First-principles data

When Pd on Si's site in 4H-SiC in P63mc (4H polytype, charge 0, spin 1, on the hexagonal site of Si, about Cs symmetry, nucleus: C with 4 Si at 1.87 to 1.89 Å, 4.79 Å from the atom with the most spin) is calculated with HSE06 hybrid DFT (remark: the ground state is unsure), the smallest-magnitude principal value of the ¹³C hyperfine tensor is 4.92 MHz, the intermediate-magnitude principal value of the ¹³C hyperfine tensor is 4.96 MHz, the largest-magnitude principal value of the ¹³C hyperfine tensor is 8.66 MHz and the core-polarization correction to the ¹³C Fermi-contact hyperfine coupling is -1.10 MHz.